a calculation of effective masses (r²SCAN on HSE06's structure, without spin-orbit coupling) predicts that zinc-blende SiC has a density-of-states mass of the electrons of 0.67 mₑ, a density-of-states mass of the holes of 3.31 mₑ, a mean hole mass of 0.66 mₑ, an electrons' least distance to the next band, among the states near their edge of 3.10 eV, an electron mass in the lightest direction of 0.30 mₑ and an electron mass in the heaviest direction of 0.30 mₑ. Measurements on it find a hole mass of 0.45 m_e (3C) and an electron mass of 0.31 m_e (zincblende).

r²SCAN, at 300 K gives Pb₃Ca₂O₈ in C2/m a density-of-states mass of the electrons of 0.37 mₑ and a density-of-states mass of the holes of 7.98 mₑ.

r²SCAN+rVV10 predicts that VCdO₃Cl in Pnma has a density-of-states mass of the electrons of 15.31 mₑ, a density-of-states mass of the holes of 11.44 mₑ, an electrons' least distance to the next band, among the states near their edge of 0.00 eV, an electron mass in the lightest direction of 3.93 mₑ, a distance from the electrons' edge to the other spin's of 0.00 eV and an electrons' distance to the next band at their edge of 0.00 eV.

r²SCAN, without spin-orbit coupling, at 300 K gives In₆Se₇ in P2₁/m a density-of-states mass of the electrons of 0.40 mₑ and a density-of-states mass of the holes of 0.47 mₑ.

r²SCAN, without spin-orbit coupling, at 300 K predicts that chalcopyrite GaCuTe₂ has a density-of-states mass of the electrons of 0.08 mₑ and a density-of-states mass of the holes of 0.76 mₑ.

r²SCAN, without spin-orbit coupling, at 300 K predicts that K₂TeO₃ in P3̄ has a density-of-states mass of the electrons of 1.93 mₑ and a density-of-states mass of the holes of 3.23 mₑ.

r²SCAN+rVV10, without spin-orbit coupling, at 300 K gives ZnMgS₂ in Pna2₁ a density-of-states mass of the electrons of 0.25 mₑ and a density-of-states mass of the holes of 2.93 mₑ.

r2SCAN predicts that Mg₂CaAs₂ in P3̄m1 has a density-of-states mass of the electrons of 1.62 mₑ, a density-of-states mass of the holes of 0.56 mₑ, an electrons' least distance to the next band, among the states near their edge of 1.09 eV, an electron mass in the lightest direction of 0.29 mₑ, an electron mass in the heaviest direction of 2.35 mₑ and a distance from the electrons' edge to the other spin's of 0.00 eV.